formula  symmetry  case  functional  absorption cross-section at the first Si K-edge peak with a full core hole [Mb]
AlCo$_5$Si$_2$  Immm  element: Si, hole: whole  r2SCAN, with a whole hole  0.260